Computed values

formula	symmetry	case	functional	remark	net moment [μB per atom]
tetragonal MnRh₂In	P4/mmm, #123	(001) in-plane biaxial strain of +2%	AM05	-	1.1
orthorhombic PtCo₄Ni₃	Pmm2, #25	(010) in-plane biaxial strain of -2%	HISS	doubtful: the cells may be in different spin or electronic states, so their differences needn't come from the stated change	1.3
rhombohedral erbium oxyfluoride	-	(0001) in-plane biaxial strain of +2%	DFT (PBEsol)	-	1.0
rhombohedral SrBiFeNbO₆	R3, #146	(0001) in-plane biaxial strain of -2.25%	DFT (PBEsol)	-	0.4
cubic CoNi₇	Fm3̄m, #225	-	r2SCAN meta-GGA	-	0.9
tetragonal CrRhPd₆	P4/mmm, #123	(110) in-plane biaxial strain of -2%	r2SCAN+rVV10	doubtful	0.0
NaMoF6	Fm-3m	-	r2SCAN meta-GGA	-	0.1
B20 chromium monogermanide	-	ε = +1.5% along [111], all other strain components zero	HSE06 hybrid DFT	-	1.5